Relaxed structures from a DFT study of Sc on Al's site at the threading screw (c-type) dislocation in AlN (P63mc)

They can include metastable forms and reference structures, such as a clean host or a free molecule. Learned potentials proposed many of the starting structures, and made any amorphous part.

The defect in the dipole's cell (Al335N336Sc), relaxed in r2SCAN:
672
Lattice="17.0646 -18.8737 2.4891 20.2065 18.8737 -2.4891 0 0 9.9566" pbc="T T T"
N 26.644 11.684 -1.414
N 17.38 11.67 -1.331
N 15.854 14.322 -1.326
N 20.46 11.692 -1.204
N 23.553 11.693 -1.233
N 18.911 14.405 -1.094
Al 14.231 9.886 -1.027
N 22.006 14.403 -1.044
Al 26.67 9.882 -0.87
Al 15.803 7.222 -0.827
Al 17.354 9.882 -0.766
Al 15.8 12.538 -0.824
N 20.45 17.109 -0.786
Al 25.118 7.19 -0.745
Al 20.455 9.887 -0.653
Al 23.561 9.888 -0.689
Al 25.118 12.579 -0.672
Al 17.351 4.504 -0.559
Al 18.903 7.189 -0.649
Al 22.011 7.188 -0.622
Al 18.899 12.584 -0.621
Al 22.007 12.584 -0.571
Al 20.458 4.495 -0.469
Al 23.576 4.49 -0.524
Al 17.337 15.268 -0.504
Al 20.451 15.277 -0.382
Al 18.907 1.809 -0.235
Al 22.02 1.805 -0.228
N 34.375 1.816 -0.233
N 4.912 4.506 -0.106
N 31.206 1.865 0.041
Al 1.8 0.885 0.097
Al 4.896 0.884 0.094
N 7.979 4.613 0.096
Al 14.119 -0.92 0.198
Al 35.959 0.883 0.151
N 9.335 2.074 0.173
N 32.84 4.526 0.23
Al 26.549 -0.939 0.272
Al 7.939 0.928 0.252
Al 32.778 0.915 0.29
N 9.597 7.203 0.399
Al 15.769 -3.577 0.494
Al 25.072 -3.603 0.512
Al 6.453 3.596 0.482
N 11.152 9.883 0.538
N 11.067 -4.497 0.603
N 11.16 4.502 0.586
N 29.776 -4.513 0.66
Al 29.649 -1.534 0.742
Al 11.065 1.501 0.672
N 29.719 4.509 0.693
Al 12.666 -3.524 0.825
Al 7.978 6.347 0.806
N 12.711 7.202 0.757
Al 26.592 -6.36 0.883
Al 28.056 -3.801 0.927
Al 31.321 3.54 0.922
Al 9.448 3.771 0.882
N 28.19 7.194 0.885
N 14.259 9.897 0.875
N 12.875 1.961 1.037
N 26.634 9.878 1.029
N 7.977 -4.484 1.059
N 26.624 4.489 1.126
N 14.284 4.554 1.094
N 15.819 7.211 1.074
N 17.364 9.9 1.133
N 15.807 12.6 1.071
Al 11.132 -6.28 1.182
N 31.476 -1.953 1.154
N 9.561 -1.735 1.225
Al 11.119 6.303 1.164
N 25.085 7.187 1.152
N 20.452 9.896 1.247
N 23.543 9.896 1.212
N 25.09 12.597 1.23
Al 9.573 -8.985 1.324
Al 29.735 -6.308 1.262
N 28.195 1.754 1.258
N 17.349 4.474 1.341
Al 29.784 6.288 1.289
N 18.904 7.183 1.252
N 21.998 7.183 1.28
Al 12.673 8.996 1.314
N 18.904 12.61 1.278
N 21.998 12.603 1.329
N 4.9 -4.475 1.35
N 20.447 4.472 1.433
N 23.546 4.474 1.38
N 17.337 15.319 1.386
Al 9.564 -3.616 1.514
N 6.428 -1.774 1.531
Al 28.223 8.984 1.471
Al 14.221 11.689 1.468
N 20.445 15.305 1.515
Al 8.016 -6.298 1.555
Al 31.332 -3.696 1.627
N 15.772 1.749 1.577
N 25.071 1.773 1.562
Al 28.213 3.622 1.573
Al 12.706 3.682 1.556
Al 14.238 6.344 1.572
Al 26.664 6.298 1.64
Al 15.788 9.007 1.618
N 3.348 -1.769 1.674
N 34.407 -1.748 1.651
N 18.883 1.768 1.666
N 21.988 1.769 1.674
Al 25.106 8.983 1.72
Al 17.337 11.692 1.747
Al 26.652 11.653 1.669
Al 15.738 14.401 1.734
Al 17.337 6.297 1.81
Al 18.894 8.989 1.799
Al 22.001 8.988 1.835
Al 23.553 11.684 1.845
Al 6.467 -3.608 1.92
Al 15.775 3.607 1.912
Al 20.447 6.292 1.911
Al 23.556 6.292 1.86
Al 20.444 11.688 1.872
N 17.302 -0.929 1.989
N 20.419 -0.924 1.977
N 23.51 -0.933 2.006
N 1.794 0.926 1.998
N 4.899 0.931 2
N 35.946 0.932 2.047
Al 25.111 3.606 1.959
Al 18.873 14.39 1.98
Al 21.996 14.379 2.032
Al 3.356 -3.6 2.081
N 14.095 -0.975 2.118
N 26.515 -0.941 2.13
N 7.945 0.943 2.117
Al 18.887 3.6 2.072
Al 21.999 3.599 2.086
Al 7.88 -0.884 2.227
Al 10.668 -0.713 2.206
Al 29.362 0.772 2.196
Al 14.139 0.947 2.185
Al 26.534 0.885 2.25
N 32.75 0.972 2.205
N 18.866 -14.375 2.337
N 18.87 -3.61 2.257
N 21.98 -3.615 2.273
Al 32.788 -0.952 2.293
Al 4.891 -0.91 2.341
Al 17.319 0.911 2.333
Al 23.529 0.907 2.35
Al 20.433 17.071 2.285
N 15.746 -14.37 2.434
N 20.427 -6.296 2.437
N 15.752 -3.616 2.389
N 25.086 -3.627 2.419
N 29.473 -0.956 2.428
Al 1.797 -0.908 2.384
Al 35.955 -0.909 2.394
Al 20.432 0.909 2.364
N 10.976 1.003 2.436
N 6.472 3.622 2.388
N 17.315 -11.685 2.519
N 20.425 -11.68 2.486
N 18.873 -8.989 2.521
N 17.318 -6.297 2.492
N 23.54 -6.308 2.531
N 23.521 -11.649 2.604
N 15.768 -8.996 2.636
N 21.978 -8.981 2.552
N 14.205 -11.667 2.7
N 25.096 -9.001 2.731
N 14.208 -6.335 2.693
N 12.637 -3.678 2.73
Al 15.741 -1.766 2.727
Al 18.867 -1.781 2.662
Al 21.967 -1.784 2.677
Al 3.35 1.782 2.68
N 9.553 3.699 2.741
N 8.024 6.327 2.707
N 26.638 -6.335 2.784
N 28.154 -3.704 2.783
Al 25.027 -1.792 2.797
Al 6.433 1.786 2.777
Al 34.39 1.767 2.806
N 31.29 3.675 2.828
Al 17.317 -15.294 2.884
Al 20.419 -15.295 2.86
N 12.644 -8.986 2.891
Al 20.425 -4.479 2.91
Al 18.875 -12.597 3.037
N 11.079 -11.671 3.004
Al 17.327 -4.477 2.966
Al 23.522 -4.49 2.993
Al 28.018 -1.85 3.015
Al 9.492 1.853 3.047
Al 4.906 4.485 2.97
Al 14.213 -15.292 3.059
Al 15.775 -12.593 3.142
Al 21.968 -12.588 3.081
Al 17.333 -9.896 3.148
Al 20.425 -9.888 3.108
Al 18.88 -7.184 3.071
Al 21.972 -7.18 3.096
N 11.084 -6.298 3.083
N 11.16 6.28 3.065
Al 23.511 -9.874 3.222
N 9.534 -8.985 3.222
Al 15.791 -7.201 3.196
N 29.765 -6.299 3.162
Al 14.242 -4.534 3.177
Al 7.976 4.524 3.228
N 29.739 6.302 3.191
N 12.711 8.977 3.214
Al 14.232 -9.883 3.331
Al 25.062 -7.205 3.275
Al 26.587 -4.531 3.278
Al 12.725 -1.955 3.316
Al 32.896 4.539 3.267
Al 12.675 -12.574 3.39
N 9.422 -3.722 3.384
Al 31.399 1.951 3.415
N 28.193 8.991 3.371
N 14.264 11.684 3.366
Al 26.63 -9.882 3.471
Al 12.68 -7.196 3.481
N 7.956 -6.327 3.456
N 31.277 -3.582 3.494
N 12.674 3.527 3.454
N 28.093 3.699 3.453
N 14.252 6.275 3.467
N 26.616 6.322 3.542
Al 9.566 7.194 3.47
N 15.809 8.981 3.516
Al 11.124 -9.889 3.629
Al 28.177 -7.198 3.579
N 25.084 8.992 3.621
Al 11.126 9.893 3.619
N 17.366 11.687 3.643
N 26.635 11.671 3.57
N 15.828 14.404 3.625
Al 11.1 -4.509 3.669
Al 29.692 -4.518 3.744
Al 11.076 4.499 3.684
N 17.351 6.27 3.709
N 18.907 8.978 3.698
N 21.999 8.983 3.736
N 23.549 11.698 3.746
Al 9.567 -7.205 3.841
N 6.426 -3.575 3.829
N 10.961 -1.371 3.8
N 15.791 3.564 3.803
Al 29.755 4.511 3.758
N 20.448 6.273 3.81
N 23.54 6.275 3.763
Al 12.665 7.194 3.846
N 20.456 11.693 3.774
N 29.647 1.298 3.871
N 25.082 3.57 3.869
N 18.909 14.402 3.883
N 22.008 14.405 3.934
N 3.336 -3.572 3.98
N 18.891 3.573 3.97
N 21.989 3.57 3.986
Al 28.219 7.203 3.955
Al 14.227 9.891 3.953
N 7.9 -0.867 4.074
N 14.132 0.868 4.1
N 26.563 0.855 4.104
Al 14.202 4.49 4.148
Al 26.662 9.877 4.112
Al 15.788 12.586 4.126
Al 7.965 -4.593 4.175
Al 9.285 -2.053 4.208
N 4.876 -0.877 4.24
N 32.754 -0.833 4.21
N 17.314 0.878 4.226
Al 26.623 4.576 4.236
Al 15.779 7.194 4.15
Al 25.096 7.213 4.235
Al 17.34 9.887 4.206
N 20.469 17.107 4.187
Sc 30.731 -1.614 4.276
N 1.787 -0.878 4.283
N 35.942 -0.873 4.285
N 20.432 0.879 4.263
N 23.527 0.872 4.25
Al 12.468 1.769 4.257
Al 27.959 2.019 4.256
Al 18.889 7.188 4.327
Al 20.447 9.887 4.324
Al 23.553 9.895 4.29
Al 25.116 12.582 4.307
Al 4.898 -4.502 4.428
Al 17.319 4.495 4.416
Al 21.998 7.192 4.357
Al 18.896 12.583 4.355
Al 22.005 12.586 4.407
Al 20.439 4.496 4.509
Al 23.548 4.497 4.458
Al 17.348 15.274 4.465
N 15.809 -1.822 4.622
N 18.898 -1.81 4.561
N 22.014 -1.811 4.578
N 3.376 1.809 4.58
Al 15.714 1.804 4.597
Al 20.456 15.276 4.592
Al 6.428 -1.808 4.668
N 25.157 -1.814 4.701
Al 34.326 -1.784 4.674
N 6.514 1.808 4.678
Al 18.869 1.807 4.736
Al 25.081 1.799 4.691
N 34.44 1.832 4.703
N 17.311 -15.26 4.784
N 20.425 -15.262 4.76
N 20.444 -4.498 4.811
Al 3.341 -1.807 4.758
Al 21.986 1.805 4.756
N 18.876 -12.578 4.937
N 17.334 -4.505 4.865
N 23.567 -4.503 4.896
N 28.36 -1.855 4.888
N 9.696 1.856 4.905
N 4.937 4.497 4.872
N 14.194 -15.256 4.954
N 15.761 -12.573 5.042
N 21.985 -12.571 4.982
N 17.329 -9.895 5.047
N 20.435 -9.883 5.009
N 18.885 -7.194 4.971
N 21.996 -7.188 4.997
N 23.543 -9.876 5.121
N 15.789 -7.224 5.094
N 14.268 -4.611 5.073
N 12.914 -2.071 5.148
Al 17.352 -0.881 5.061
Al 20.45 -0.884 5.055
Al 23.568 -0.883 5.095
Al 1.816 0.885 5.075
Al 4.932 0.881 5.083
Al 35.989 0.886 5.117
N 8.056 4.514 5.118
Al 17.308 -17.091 5.19
N 14.211 -9.873 5.229
N 25.11 -7.203 5.172
N 26.691 -4.514 5.171
Al 14.309 -0.925 5.224
Al 26.774 -0.928 5.204
Al 8.126 0.923 5.181
N 32.912 4.622 5.163
N 12.653 -12.534 5.281
Al 18.892 -3.577 5.336
Al 32.95 0.911 5.32
N 31.553 2.078 5.257
Al 18.873 -14.395 5.415
N 26.669 -9.887 5.37
N 12.65 -7.201 5.383
Al 21.997 -3.58 5.35
N 9.611 7.192 5.368
Al 15.772 -14.394 5.513
N 11.092 -9.884 5.53
N 28.239 -7.196 5.478
Al 20.436 -6.276 5.516
Al 15.795 -3.593 5.455
Al 25.103 -3.585 5.51
Al 6.477 3.579 5.476
N 11.157 9.88 5.518
Al 17.333 -11.695 5.597
Al 20.426 -11.688 5.564
Al 18.884 -8.985 5.598
Al 21.977 -8.976 5.633
Al 17.342 -6.284 5.566
Al 23.538 -6.281 5.614
N 11.089 -4.499 5.568
N 11.18 4.5 5.577
Al 23.513 -11.671 5.692
Al 15.798 -8.999 5.716
N 9.538 -7.197 5.742
N 29.82 -4.475 5.652
Al 11.184 -1.496 5.65
N 29.735 4.506 5.66
N 12.707 7.19 5.743
Al 14.238 -11.67 5.773
Al 25.081 -8.988 5.811
Al 14.269 -6.344 5.786
Al 29.831 1.51 5.756
Al 9.58 3.528 5.803
Al 8.018 6.293 5.777
Al 26.642 -6.293 5.856
Al 12.8 -3.767 5.859
Al 28.21 -3.523 5.855
N 28.189 7.209 5.856
N 14.262 9.882 5.852
Al 12.68 -8.991 5.969
N 9.374 -1.957 6.02
Al 31.45 3.78 5.956
N 14.271 4.486 6.03
N 15.813 7.188 6.046
N 26.644 9.901 6.011
N 15.847 12.544 6.027
Al 11.127 -11.676 6.089
Al 11.13 -6.298 6.147
N 7.965 -4.549 6.079
N 28.021 1.954 6.072
N 26.613 4.55 6.141
N 25.082 7.209 6.135
N 17.371 9.875 6.105
N 12.688 1.739 6.196
Al 11.116 6.284 6.154
N 18.907 7.176 6.228
N 20.457 9.891 6.226
N 23.546 9.904 6.191
N 25.104 12.608 6.206
Al 9.574 -8.989 6.299
Al 29.743 -6.266 6.252
N 4.9 -4.469 6.328
N 17.35 4.476 6.319
Al 29.78 6.307 6.257
N 22 7.183 6.259
Al 12.676 8.986 6.292
N 18.918 12.597 6.258
N 22.007 12.604 6.307
N 31.372 -1.664 6.42
N 20.452 4.47 6.41
N 23.55 4.47 6.358
Al 28.229 8.998 6.449
Al 14.24 11.67 6.435
N 17.384 15.303 6.375
Al 9.543 -3.676 6.54
N 15.821 1.776 6.501
Al 12.684 3.62 6.486
Al 14.233 6.3 6.526
N 20.47 15.304 6.491
Al 8.01 -6.338 6.557
Al 31.331 -3.567 6.587
N 34.457 -1.763 6.579
N 6.477 -1.745 6.564
N 25.121 1.741 6.589
N 18.902 1.77 6.638
Al 28.189 3.679 6.607
Al 26.66 6.339 6.64
Al 15.789 8.988 6.59
Al 26.676 11.687 6.647
N 3.366 -1.765 6.659
N 22.009 1.764 6.657
Al 25.111 9.002 6.702
Al 17.361 11.655 6.724
Al 15.85 14.282 6.733
Al 17.339 6.295 6.788
Al 23.561 6.292 6.839
Al 18.902 8.979 6.776
Al 22.008 8.988 6.813
Al 23.566 11.691 6.823
Al 6.473 -3.603 6.899
Al 15.782 3.611 6.889
Al 25.12 3.6 6.938
Al 20.452 6.289 6.889
Al 20.458 11.682 6.852
N 17.35 -0.929 6.966
N 20.455 -0.925 6.955
N 23.578 -0.935 6.988
N 1.82 0.926 6.976
N 4.942 0.932 6.978
N 35.986 0.936 7.023
Al 18.894 3.601 7.046
Al 18.913 14.374 6.962
Al 22.018 14.38 7.011
N 17.326 -17.06 7.088
Al 3.361 -3.597 7.062
N 26.797 -0.992 7.121
N 14.305 -0.938 7.089
N 8.15 0.977 7.102
Al 22.006 3.596 7.067
N 18.889 -3.61 7.237
N 22.002 -3.615 7.249
Al 8.11 -0.944 7.171
Al 11.576 0.723 7.177
Al 14.366 0.889 7.197
Al 26.742 0.931 7.204
N 32.934 0.948 7.195
N 18.881 -14.375 7.315
Al 4.93 -0.908 7.323
Al 33.002 -0.888 7.3
Al 17.358 0.912 7.307
Al 20.453 0.909 7.343
Al 23.568 0.905 7.336
Al 20.476 17.068 7.269
N 15.769 -14.361 7.413
N 20.438 -6.298 7.416
N 15.777 -3.618 7.361
N 25.12 -3.626 7.403
N 11.277 -0.993 7.409
Al 1.817 -0.908 7.362
Al 35.994 -0.907 7.362
Al 30.295 -0.619 7.385
N 6.493 3.617 7.372
N 17.327 -11.681 7.497
N 20.437 -11.684 7.465
N 18.881 -8.989 7.499
N 21.99 -8.988 7.532
N 17.329 -6.299 7.467
N 23.551 -6.304 7.513
N 23.546 -11.679 7.588
N 15.778 -8.986 7.615
Al 18.898 -1.781 7.643
N 29.884 1.081 7.567
N 14.227 -11.637 7.672
N 25.104 -9.006 7.707
N 14.225 -6.321 7.686
N 26.661 -6.342 7.744
N 12.696 -3.693 7.718
Al 15.815 -1.783 7.748
Al 22.005 -1.785 7.651
Al 25.135 -1.777 7.731
Al 3.376 1.782 7.654
Al 6.504 1.768 7.713
N 9.609 3.68 7.708
N 8.036 6.334 7.669
Al 20.435 -15.296 7.837
N 28.239 -3.681 7.761
Al 34.458 1.792 7.823
N 31.349 3.723 7.817
Al 17.331 -15.292 7.863
N 12.648 -8.976 7.869
Al 17.343 -4.482 7.941
Al 20.44 -4.48 7.888
Al 14.235 -15.274 8.02
Al 18.884 -12.596 8.015
N 11.091 -11.658 7.992
Al 18.888 -7.185 8.049
N 11.089 -6.273 8.049
Al 23.542 -4.483 7.976
Al 12.756 -1.847 8.021
Al 4.917 4.477 7.951
Al 15.786 -12.583 8.117
Al 21.981 -12.597 8.063
Al 17.34 -9.893 8.127
Al 20.432 -9.891 8.087
Al 21.982 -7.183 8.074
Al 31.416 1.894 8.141
N 11.164 6.299 8.056
Al 23.525 -9.891 8.197
N 9.539 -8.966 8.201
Al 15.802 -7.194 8.183
Al 25.077 -7.206 8.243
N 29.784 -6.303 8.152
Al 14.272 -4.518 8.204
Al 26.63 -4.539 8.209
Al 8.003 4.535 8.156
N 29.742 6.291 8.157
N 12.713 8.983 8.191
Al 14.243 -9.864 8.311
Al 28.16 -1.96 8.344
Al 9.52 1.958 8.296
Al 32.929 4.54 8.297
N 28.196 8.984 8.349
N 14.269 11.672 8.337
Al 12.714 -12.519 8.375
Al 26.635 -9.892 8.446
N 9.575 -3.52 8.438
N 12.826 3.725 8.356
N 14.293 6.329 8.427
Al 12.684 -7.185 8.454
N 7.997 -6.269 8.452
N 31.447 -3.718 8.459
N 28.224 3.538 8.502
N 26.65 6.277 8.535
Al 9.566 7.194 8.453
N 15.823 8.994 8.492
Al 11.127 -9.874 8.61
Al 28.188 -7.199 8.558
Al 11.147 4.511 8.643
N 25.096 8.982 8.6
Al 11.121 9.879 8.596
Al 11.173 -4.492 8.666
Al 29.776 -4.517 8.72
N 17.366 6.278 8.691
N 23.553 6.268 8.738
N 18.917 8.974 8.678
N 22.006 8.98 8.714
Al 9.584 -7.184 8.832
N 6.458 -3.56 8.79
N 11.285 1.377 8.776
N 15.823 3.577 8.799
N 25.11 3.559 8.83
Al 29.817 4.509 8.757
N 20.46 6.271 8.789
Al 12.681 7.205 8.812
N 29.898 -1.354 8.898
N 18.912 3.573 8.946
Al 28.232 7.193 8.944
N 3.359 -3.57 8.96
N 14.346 0.87 9.045
N 22.009 3.57 8.965
Al 8.047 -4.484 9.133
N 8.118 -0.864 9.086
N 26.76 0.854 9.116
Al 14.283 4.595 9.146
Al 9.781 -1.765 9.245
N 4.935 -0.875 9.216
N 32.975 -0.861 9.156
N 17.37 0.879 9.207
N 20.46 0.88 9.241
N 23.577 0.874 9.229
Al 12.962 2.056 9.181
Al 26.692 4.488 9.197
Al 31.59 -2.047 9.289
N 1.82 -0.878 9.261
N 36.002 -0.873 9.262
Al 28.436 1.761 9.255
Al 4.931 -4.491 9.404
N 18.866 -1.808 9.543
N 21.976 -1.814 9.548
Al 6.536 -1.8 9.584
N 15.73 -1.806 9.649
N 25.055 -1.834 9.622
N 3.35 1.812 9.554
N 6.439 1.825 9.608
Al 15.819 1.811 9.637
Al 25.178 1.797 9.614
N 20.437 -15.262 9.737
Al 3.383 -1.805 9.729
Al 34.457 -1.806 9.712
N 17.324 -15.258 9.763
N 17.307 -4.496 9.844
N 20.426 -4.498 9.789
N 14.214 -15.245 9.925
N 18.878 -12.575 9.915
N 18.872 -7.19 9.95
N 23.535 -4.513 9.874
N 12.547 -1.853 9.879
N 15.766 -12.565 10.018
N 21.988 -12.578 9.962
N 17.322 -9.884 10.027
N 20.43 -9.885 9.987
N 21.982 -7.193 9.973
Al 20.426 -0.884 10.032
N 23.533 -9.887 10.095
N 15.764 -7.193 10.079
N 25.079 -7.24 10.142
N 26.591 -4.637 10.101
N 14.188 -4.512 10.095
Al 17.313 -0.878 10.05
Al 23.517 -0.887 10.057
Al 17.333 -17.089 10.17
N 14.209 -9.866 10.21
N 27.924 -2.111 10.171
N 12.669 -12.535 10.274
N 26.664 -9.893 10.348
Al 18.874 -3.576 10.314
Al 21.976 -3.581 10.328
Al 18.882 -14.393 10.393
N 12.636 -7.191 10.352
Al 15.784 -14.384 10.488
Al 20.428 -11.689 10.542
N 11.091 -9.88 10.507
N 28.219 -7.214 10.461
Al 17.33 -6.275 10.549
Al 20.426 -6.276 10.493
Al 17.334 -11.688 10.575
Al 18.88 -8.982 10.577
Al 21.972 -8.98 10.608
Al 23.523 -6.291 10.586
Al 23.516 -11.678 10.661
Al 15.788 -8.98 10.695
N 9.541 -7.189 10.729
Al 14.246 -11.662 10.76
Al 25.067 -9.009 10.787
Al 14.228 -6.29 10.758
Al 12.678 -8.979 10.947
Al 11.129 -11.675 11.062
N 17.301 -17.061 12.071
